compound; space group; system; theory; d_min(Ag–Ag) [Å]; smallest separation between any silver atom and its nearest rhodium neighbour [Å]; d_min(Rh–Rh) [Å]
Rh (elemental rhodium); No. 225; random distribution of Ag on the Rh sublattice, defect-to-lattice-site ratio 2.9:100; DFT (PBEsol); 2.68; 2.67; 2.59